First-principles data

1. α-cristobalite SiO$_2$(101) with OSiMe3 and OH coverages of 2.4 and 2.4 nm⁻², surface Si atom (bonded to O and 2 C, and to F of the adsorbate; 1.5 Å below the adsorbate-free surface's top heavy atom) beside reacted XeF2 (split into Xe (with no bond to the surface), F (on Si) and CH3F (with CH3 from the slab, with no bond to the surface)), θ = 0.61 nm⁻²: r2SCAN+rVV10 (remark: one of several forms of this termination; other products may be lower) d_Si-O 1.65 Å, d_Si-C 1.85 Å, d(Si–F_ads) 1.60 Å